formula	case	functional	remark	result
gas-phase dissociative ionization e⁻ + BuPO3H2 → nBu⁺ (rearranged) + PO(OH)2 + 2 e⁻	parent molecule: butylphosphonic acid	B2GP-PLYP-D3(BJ)//ωB97X-D3(BJ)	not checked against measurements	thermochemical threshold energy at 0 K 10.89 eV
clean (110) facet of W	MoOCl4 adsorbed on a full inhibitor layer of 3-hexyne (bound by hexyne → C6H9* + ½ H2; 3.4 per nm²), supercell area 1.48 nm², p_gas = 10 Pa	transition-state theory on optB88-vdW//r2SCAN+rVV10	not checked against measurements; each molecule is taken to wait as the bound ion; the adsorbed precursor is ionized, so this holds only at about one per cell; with estimated vibrations	log10 of the equilibrium fractional coverage by the intact molecule, ignoring reactions (400 °C) -1.3